{"formula": "Cu4Sn", "sg": "R-3m, rhombohedral", "xc": "r²SCAN+rVV10", "net magnetization [μB/atom]": 0.00}
{"formula": "TlSbSe2", "sg": "Fd-3m, cubic", "xc": "r²SCAN+rVV10", "net magnetization [μB/atom]": 0.00}
{"formula": "LiMg2Ni4AlO8", "sg": "I4/mmm, tetragonal", "xc": "r²SCAN+U", "net magnetization [μB/atom]": 0.00}
{"formula": "VO2F", "sg": "Pnma, orthorhombic", "xc": "r²SCAN+rVV10", "net magnetization [μB/atom]": 0.00}
{"formula": "Co3NiB2", "sg": "Pma2, orthorhombic", "xc": "r2SCAN", "net magnetization [μB/atom]": 0.00}
{"formula": "NaVO3", "sg": "Pm", "xc": "r²SCAN+U", "net magnetization [μB/atom]": 0.00}
{"formula": "Mo2O3(PO4)2", "sg": "Fmm2, orthorhombic", "xc": "r²SCAN+U", "net magnetization [μB/atom]": 0.00}
{"formula": "InGeSe3", "sg": "P-31m, trigonal", "xc": "r²SCAN+rVV10", "net magnetization [μB/atom]": 0.00}
{"formula": "Tl2Hg4AlBr3Cl6", "sg": "P1, triclinic", "xc": "HSEsol", "net magnetization [μB/atom]": 0.00}
{"formula": "GeBr2", "sg": "R-3m", "xc": "r²SCAN+D4", "net magnetization [μB/atom]": 0.00}
{"formula": "AuSbTe", "sg": "P3m1, trigonal", "xc": "r²SCAN+rVV10", "net magnetization [μB/atom]": 0.00}
{"formula": "Ge31Si", "sg": "P-4m2, tetragonal", "xc": "r2SCAN", "net magnetization [μB/atom]": 0.00}
{"formula": "Na2ZnGa3F12", "sg": "P-1, triclinic", "xc": "r2SCAN", "net magnetization [μB/atom]": 0.00}
{"formula": "La3CoO", "sg": "Pnma, orthorhombic", "xc": "r2SCAN", "net magnetization [μB/atom]": 0.00}
{"formula": "Hf3O2S4", "sg": "C2/m, monoclinic", "xc": "r²SCAN+rVV10", "net magnetization [μB/atom]": 0.00}
{"formula": "NbSi2P4", "sg": "R3m", "xc": "r²SCAN+D4", "remark": "the magnetic order is undecided", "net magnetization [μB/atom]": 0.09}
{"formula": "Zr3N4", "sg": "Cmmm, orthorhombic", "xc": "r2SCAN", "net magnetization [μB/atom]": 0.00}
{"formula": "Lu4B6O15", "sg": "R3, rhombohedral", "xc": "r2SCAN", "net magnetization [μB/atom]": 0.00}
{"formula": "Sr4Ni3H12", "sg": "Im-3m", "xc": "r2SCAN", "remark": "the magnetic order is undecided", "net magnetization [μB/atom]": 0.00}
{"formula": "Hf4Zr2Ta6O27", "sg": "Amm2", "xc": "HSE06", "net magnetization [μB/atom]": 0.00}
{"formula": "InS", "sg": "I4/mcm, tetragonal", "xc": "r2SCAN", "net magnetization [μB/atom]": 0.00}
{"formula": "SbNF10", "sg": "P4/n, tetragonal", "xc": "r²SCAN+rVV10", "net magnetization [μB/atom]": 0.00}
{"formula": "Ni3GeO5", "sg": "P-31m, trigonal", "xc": "r²SCAN+U", "net magnetization [μB/atom]": 0.00}
{"formula": "Cs4FeRuO6", "sg": "Amm2, orthorhombic", "xc": "r²SCAN+U", "remark": "the magnetic order is undecided", "net magnetization [μB/atom]": 0.50}
{"formula": "In8Sn2O15", "sg": "C2/c", "xc": "r2SCAN", "net magnetization [μB/atom]": 0.00}
{"formula": "AgGaS2", "sg": "Pmc21", "xc": "r2SCAN", "net magnetization [μB/atom]": 0.00}
{"formula": "Pb3HfO8", "sg": "C2/m, monoclinic", "xc": "HSE06", "net magnetization [μB/atom]": 0.00}
{"formula": "SnTe3O8", "sg": "Ia-3, cubic", "xc": "HSE06+D3", "net magnetization [μB/atom]": 0.00}
{"formula": "Ag3AuGa4Te8", "sg": "Pc, monoclinic", "xc": "r²SCAN+rVV10", "net magnetization [μB/atom]": 0.00}
{"formula": "K3Li2AlGe2S8", "sg": "P1", "xc": "r2SCAN", "net magnetization [μB/atom]": 0.00}
{"formula": "Rh4Si5Se3", "sg": "P1, triclinic", "xc": "r²SCAN+rVV10", "net magnetization [μB/atom]": 0.00}
{"formula": "CuPdO3", "sg": "P-1, triclinic", "xc": "r²SCAN+U", "net magnetization [μB/atom]": 0.00}